Q: What does HSEsol give for orthorhombic zirconium niobium antimonide ZrNbSb (space group Pnma)?
A: The computed bandgap energy is 0.00 eV.

Task: estimate the r²SCAN+D3(BJ) result for the (010) surface of Au2ZnAl2 (space group Pmmn) (4.3 Å film).
Answer: computed bandgap energy 0.00 eV

Q: What does HSE06 give for a (110)-oriented tetragonal Sc-Hf-In compound Sc2HfIn surface (space group P4/mmm) (9.2 Å thick film)?
A: The computed bandgap energy is 0.00 eV.

Task: estimate the HSE06 result for tetragonal Ti-Ta compound TiTa8 (space group I4/mmm).
Answer: computed bandgap energy 0.00 eV

Task: estimate the r2SCAN result for the (11-20) surface of Ba2Rh (space group P-3m1) (4.4 Å film).
Answer: computed bandgap energy 0.00 eV

Task: estimate the HSE06 result for a (10-10)-oriented hexagonal strontium copper silicide SrCu3Si2 surface (space group P6_3/mmc) (10.4 Å thick film).
Answer: computed bandgap energy 0.00 eV

Task: estimate the HSE06 result for a (010)-oriented monoclinic SrCO3 surface (space group P2_1/m) (5.1 Å thick film).
Answer: computed bandgap energy 5.63 eV

Task: estimate the SCAN+rVV10 result for a (010)-oriented monoclinic Ag2HgSiS3Se surface (space group Cm) (3.9 Å thick film).
Answer: computed bandgap energy 0.75 eV

Task: estimate the PBEsol result for tetragonal NaCu2CaYS4 (space group P-42m).
Answer: computed bandgap energy 1.25 eV

Q: What does HSE06+D3 give for an atomically thin sheet of monoclinic Pt4S3Se5 (space group Pm) (1-layer slab)?
A: The computed bandgap energy is 2.09 eV.

Task: estimate the N12-SX result for a (100)-oriented orthorhombic La2STe2 surface (space group Cmc2_1) (9.0 Å thick film).
Answer: computed bandgap energy 1.84 eV

Q: What does HSE06 give for the (11-20) surface of ScPbIO6 (space group P312) (5.4 Å film)?
A: The computed bandgap energy is 3.49 eV.